DFT results

According to PBE, monoclinic Hf2Ta3WC6 [Cm, monoclinic] has an electronic density of states near the Fermi level (within about 0.4 eV) of 0.318 states/eV per atom.
According to PBE, monoclinic TiSiN2O [Cc, monoclinic] has a m_h* (harmonic average over directions) of 1.966 m_e.
According to PBE0@PBE, trigonal Zn2Cl3Br [P3m1, trigonal] has a computed direct gap E_g,dir of 5.242 eV.
At the PBEsol level, CdZnS2 [P-4m2] (+2% uniaxial strain along [110]) shows a V/N of 21.7 A^3/atom.